Simulation summary

formula, symmetry, case, theory, remark, result, measured
PbMo3Nb3Ge, R3, under uniaxial strain of +3% in the [0001] direction, DFT (r2SCAN), -, lattice constant a 7.202 Å; lattice constant c 9.190 Å; density 10.21 g/cm³; mean distance to the nearest neighbour 2.595 Å; shortest distance from Ge to its first shell of neighbours 2.837 Å; longest distance from Ge to its first shell of neighbours 2.909 Å, -
BiCu3Te4, P-43m, -, DFT (r2SCAN), -, formation energy -0.1 eV/atom, -
IrMoTaTi, F-43m, -, hybrid DFT (HSE06), -, elastic constant C44 104.6 GPa; Poisson's ratio (Hill average) 0.284; longitudinal speed of sound in a polycrystal 5.605 km/s; transverse speed of sound in a polycrystal 3.077 km/s; elastic Debye temperature 409.4 K, -
VCo2GeSi2, P4/mmm, -, PBEsol+SOC, -, "density of states within about 0.2 eV of the Fermi level 0.769 states/eV per atom; largest spin moment on one atom 0.239 μB; largest orbital moment on one atom, in size 0.012 μB", -
La2CdSi2, C2/m, -, vdW-DF-cx, -, density of states within about 0.2 eV of the Fermi level 0.444 states/eV per atom, -
Pt3CaSi2, P6/mmm, -, SevenNet-l3i5 (machine-learned potential), -, bulk modulus 148 GPa, -
Al3Ru2, I4/mmm, under uniaxial strain of -0.75% in the [100] direction, DFT-LDA, -, calculated band gap 0.0 eV, -
In2Sc2YN5, R3m, under uniaxial strain of +2.25% in the [0001] direction, DFT (PBEsol), -, calculated smallest direct gap 1.522 eV, -
HSbSe2, C2/m, -, DFT-LDA, -, calculated smallest direct gap 0.727 eV, -
In2B2Al3P7, R3m, -, PET-OMat-S+D3(BJ) (machine-learned potential), without LO-TO splitting, highest zone-center phonon 732 cm-1, -
In7AlSb8, Amm2, -1% uniaxial strain along [010], hybrid DFT (HSE06), -, lattice constant a 9.196 Å; lattice constant b 9.102 Å; lattice constant c 13.04 Å; density 5.493 g/cm³; mean distance to the nearest neighbour 2.775 Å; shortest distance from In to its first shell of neighbours 2.808 Å, -
Sn3GeSi2, C222_1, -, hybrid DFT (HSE06), -, formation energy 0.1 eV/atom, -
Ge2SiN4, I-42d, under uniaxial strain of -2% in the [001] direction, GW (G0W0 from r2SCAN), -, onset of strong absorption (10 per μm) 6.117 eV; reflectance at 589 nm 12.81 %; refractive index at 589 nm 2.115; extinction coefficient at 589 nm 0.000; refractive index at 193 nm 2.570; extinction coefficient at 193 nm 0.194, -
3C-SiC, -, -, DFT (PBEsol), -, static dielectric constant 10, "static permittivity 9.7 (3C, 298 K)"
Zn3BeTeS3, Amm2, -, DFT (r2SCAN), -, calculated band gap 1.9 eV, -
NiPd2Sn4, Cm, -, DFT (r2SCAN), -, shortest distance from Ni to its first shell of neighbours 2.653 Å; longest distance from Ni to its first shell of neighbours 2.858 Å, -
Gd4GeAsSe2, P2/m, -, DFT (PBEsol), -, density 7.929 g/cm³; mean distance to the nearest neighbour 2.881 Å; lattice constant a 7.108 Å; lattice constant b 4.105 Å; lattice constant c 7.114 Å; β of the conventional cell 109.5 °, -
Ge3S4Te2, C2/m, -, optB88-vdW, -, formation energy -0.2 eV/atom, -
IrSrBa2Se6, Fm-3m, -, DFT (r2SCAN), "doubtful: a missing or small moment may come from starting with too little spin, or none", density of states within about 0.2 eV of the Fermi level 1.373 states/eV per atom, -
CuFe2Ca2, Immm, -, AM05, not the ground state, magnetic moment 0.9 μB/atom, -
La4N2O3, C2/m, (001) plane strained biaxially by +2.4%, DFT (PBEsol), -, calculated smallest direct gap 1.753 eV, -
Al2NiSe4, C2/m, -, RPA@r2SCAN, not the ground state; doubtful, formation energy -0.7 eV/atom, -
GePb6C6Sn, R3m, -, SevenNet-0 (machine-learned potential), -, elastic constant C44 5.19 GPa; Poisson's ratio (Hill average) 0.414, -
CuBaTe2, P4/nmm, (001) plane strained biaxially by +1%, PET-MAD-S 1.6 (machine-learned potential), -, "energy relative to the unstrained cell 1.464 meV/atom; mean in-plane stress, positive in tension 0.742 GPa", -
Ti2CaBaO6, Pmm2, (100) plane strained biaxially by +1.2%, DFT (r2SCAN), -, volume 12 Å³/atom, -
Al6AgCoRu2, Amm2, external pressure of 20 GPa, DFT (r2SCAN), -, lattice constant a 4.253 Å; lattice constant b 4.256 Å; lattice constant c 13.76 Å; density 7.075 g/cm³; mean distance to the nearest neighbour 2.472 Å; shortest distance from Ag to its first shell of neighbours 2.496 Å, -
InCu2Ni2Sb, P-6m2, -, SOGGA, -, calculated band gap 0.0 eV, -
Ni9Pt2Co, P4/mmm, under uniaxial strain of +0.8% in the [100] direction, DFT (PBEsol), -, volume 11 Å³/atom, -
BaCr2O5, Pmmn, -, hybrid DFT (HSE06), doubtful, electron effective mass 4.71 m_e, -
InGaSe2, P3m1, -, DFT-LDA, doubtful: the gap is so narrow that the bands may be inverted, electron effective mass 0.05 m_e, -
CrTa4VB6, P2/m, -, optB86b-vdW, doubtful: it includes the strain energy of another functional's geometry, formation energy -0.5 eV/atom, -
Bi4CaSrBa2Na4, C2/m, -, r2SCAN+SOC, doubtful: the gap is so narrow that the bands may be crossed or inverted, calculated band gap 0.1 eV, -